Computed values

Crystal & Space group & Theory & Result \\
\hline
YScAg$_6$ & C2/m & r2SCAN & shear elastic modulus 28.7 GPa; elastic modulus 78.0 GPa; transverse contraction ratio 0.36; volumetric mass density 8.48 g/cm3; modulus of hydrostatic compression 90.8 GPa; elastic anisotropy index Aᵁ 1.4 \\
CaSn(SO4)3 & R3c & r2SCAN & electric field gradient V$_{zz}$ at S -4.15 ×10²¹ V/m²; asymmetry parameter of the electric field gradient at S 0.40; magnitude of C$_Q$(S) 6.97 MHz; frequency of the uppermost S NQR line 3.58 MHz \\